DFT results

HSE06 on r2SCAN geometries gives an In atom (bonded to 6 O; to 5 O without the defect; 3.97 Å from the defect) at interstitial H (charge -1; as a hydroxyl; nearest metals Ga at 2.5 Å, In at 2.8 Å, Zn at 2.8 Å, Zn at 3.2 Å and Ga at 3.3 Å) in amorphous 3:1:2 indium-gallium-zinc oxide (remark: such values missed their lab check, which had only other elements; a learned potential made the glass; it may ionize in a larger cell; metals trap two of the electrons, and in HSE06 such forms are almost never as stable as charge +1; the sign means little, as η is near 1) a ¹¹⁵In C_Q of 302 MHz.
r²SCAN predicts that an In atom (bonded to 6 O; 3.98 Å from the defect) at an O vacancy holding two H (charge 0; as two H on metals; the missing O was bonded to 2 In and 2 Zn; nearest metals Zn at 1.9 Å, In at 2.1 Å, In at 2.2 Å, Zn at 3.0 Å and Zn at 3.3 Å) in amorphous In-Zn oxide (In:Zn = 1:2) (remark: such values missed their lab check, which had only other elements; a learned potential made the glass) has a ¹¹⁵In C_Q of -57 MHz and a η<sub>Q</sub> of 0.70.
LAK on r2SCAN geometries predicts that an In atom (bonded to 6 O; 3.76 Å from the defect) at interstitial H (charge -1; as a hydroxyl; nearest metals In at 2.6 Å, In at 2.7 Å, In at 3.0 Å, Zn at 3.0 Å and In at 3.2 Å) in amorphous 4:2:3 indium-gallium-zinc oxide (remark: such values missed their lab check, which had only other elements; a learned potential made the glass; metals trap two of the electrons, and in HSE06 such forms are almost never as stable as charge +1) has a ¹¹⁵In C_Q of -207 MHz.
LAK on r2SCAN geometries gives an In atom (bonded to 5 O; 3.99 Å from the defect) at interstitial H (charge -1; as a hydroxyl; nearest metals Zn at 2.5 Å, Ga at 2.5 Å, Zn at 2.5 Å, In at 2.6 Å and In at 2.8 Å) in amorphous 3:1:1 indium-gallium-zinc oxide (remark: such values missed their lab check, which had only other elements; a learned potential made the glass; it may ionize in a larger cell; metals trap two of the electrons, and in HSE06 such forms are almost never as stable as charge +1; includes a lasting rearrangement of the glass) a ¹¹⁵In C_Q of 207 MHz.
r2SCAN with semicore states predicts that an In atom (bonded to 5 O at 2.04 to 2.13 Å) in amorphous In-Ga oxide (In:Ga = 3:1) (defect-free, quenched sample 1) (remark: such values missed their lab check, which had only other elements; a learned potential made the glass) has a ¹¹⁵In C_Q of 299 MHz.
HSE06 on r2SCAN geometries gives an In atom (bonded to 6 O; 3.75 Å from the defect) at an O vacancy (charge 0; the missing O was bonded to 2 In and 1 Ga; nearest metals In at 1.7 Å, In at 1.8 Å, Ga at 2.4 Å, Ga at 3.5 Å and In at 3.7 Å) in a-InGaZnO<sub>4</sub> obtained at a quenching rate of 270 K ps⁻¹ (remark: such values missed their lab check, which had only other elements; a learned potential made the glass; includes a lasting rearrangement of the glass) a ¹¹⁵In C_Q of 213 MHz.
LAK on r2SCAN geometries gives an In atom (bonded to 5 O; 2.91 Å from the defect) at interstitial H (charge -1; as H on metal; nearest metals Zn at 1.7 Å, In at 1.9 Å, Zn at 2.5 Å, In at 2.9 Å and Zn at 3.2 Å) in amorphous 1:1:4 indium-gallium-zinc oxide (remark: such values missed their lab check, which had only other elements; a learned potential made the glass; usually not the lowest form at this charge) a ¹¹⁵In C_Q of 101 MHz.
LAK on r2SCAN geometries predicts that an In atom (bonded to 6 O; 2.87 Å from the defect) at interstitial H (charge +1; as a hydroxyl; nearest metals In at 2.9 Å, In at 2.9 Å, In at 2.9 Å, In at 3.1 Å and In at 3.1 Å) in In<sub>2</sub>O<sub>3</sub> (amorphous) (remark: such values missed their lab check, which had only other elements; a learned potential made the glass) has a ¹¹⁵In C_Q of 230 MHz.
LAK on r2SCAN geometries gives an In atom (bonded to 4 O and 1 H; to 5 O without the defect; 2.15 Å from the defect) at an O vacancy holding one H (charge +1; as H on metal; the missing O was bonded to 2 In and 2 Zn; nearest metals Zn at 1.9 Å, In at 2.0 Å, In at 2.2 Å, Zn at 2.4 Å and Zn at 3.0 Å) in amorphous 5:1:6 indium-gallium-zinc oxide (remark: such values missed their lab check, which had only other elements; a learned potential made the glass) a ¹¹⁵In C_Q of 316 MHz.
r2SCAN with semicore states gives an In atom (bonded to 5 O at 2.02 to 2.22 Å) in amorphous 2:1:1 indium-gallium-zinc oxide (pristine structure from quench run 4) (remark: such values missed their lab check, which had only other elements; a learned potential made the glass; the sign means little, as η is near 1) a ¹¹⁵In C_Q of -192 MHz.
r²SCAN gives an In atom (with a share of the trapped electrons; neighbours O at 2.11, 2.12, 2.16, 2.36 and 2.44 Å; nearest metal In at 2.79 Å; 4.25 Å from the defect) at interstitial H (charge -1; as a hydroxyl; nearest metals Zn at 2.4 Å, Zn at 2.5 Å, Zn at 2.6 Å, Zn at 2.6 Å and Zn at 2.7 Å) in amorphous indium zinc oxide with an atomic In:Zn ratio of 1:3 (remark: such values missed their lab check, which had only other elements; a learned potential made the glass; it may ionize in a larger cell; metals trap two of the electrons, and in HSE06 such forms are almost never as stable as charge +1) a ¹¹⁵In C_Q of -147 MHz and a η<sub>Q</sub> of 0.14.
r²SCAN gives an In atom (with a share of the trapped electrons; neighbours O at 2.10, 2.22, 2.28 and 2.31 Å; nearest metal Ga at 2.90 Å; 1.8 Å from the defect) at an O vacancy (charge 0; the missing O was bonded to 3 In and 1 Ga; nearest metals Ga at 1.5 Å, In at 1.8 Å, In at 2.3 Å, In at 2.8 Å and In at 3.8 Å) in amorphous 4:1:1 indium-gallium-zinc oxide (remark: such values missed their lab check, which had only other elements; a learned potential made the glass) a ¹¹⁵In C_Q of -290 MHz and a η<sub>Q</sub> of 0.59.
HSE06 on r2SCAN geometries gives an In atom (bonded to 6 O at 2.08 to 2.27 Å) in amorphous indium gallium oxide with an atomic In:Ga ratio of 2:1 (pristine structure from quench run 2) (remark: such values missed their lab check, which had only other elements; a learned potential made the glass) a ¹¹⁵In C_Q of -201 MHz.
LAK on r2SCAN geometries gives an In atom (bonded to 5 O; 3.87 Å from the defect) at an O vacancy holding two H (charge +2; as one H on metal and a hydroxyl; the missing O was bonded to 3 Ga; nearest metals Ga at 1.8 Å, Ga at 2.4 Å, Ga at 2.8 Å, Ga at 2.9 Å and Ga at 3.1 Å) in amorphous 1:4:1 indium-gallium-zinc oxide (remark: such values missed their lab check, which had only other elements; a learned potential made the glass) a ¹¹⁵In C_Q of -287 MHz.
HSE06 on r2SCAN geometries gives an In atom (bonded to 5 O at 2.07 to 2.36 Å) in amorphous In-Ga-Zn oxide (In:Ga:Zn = 2:2:1) (defect-free, quenched sample 2) (remark: such values missed their lab check, which had only other elements; a learned potential made the glass) a ¹¹⁵In C_Q of 344 MHz.
LAK on r2SCAN geometries gives an In atom (bonded to 6 O; 2.60 Å from the defect) at interstitial H (charge +1; as a hydroxyl; nearest metals Zn at 2.4 Å, Zn at 2.6 Å, In at 2.6 Å, In at 2.8 Å and In at 3.0 Å) in amorphous indium zinc oxide with an atomic In:Zn ratio of 1:1 (remark: such values missed their lab check, which had only other elements; a learned potential made the glass) a ¹¹⁵In C_Q of -139 MHz.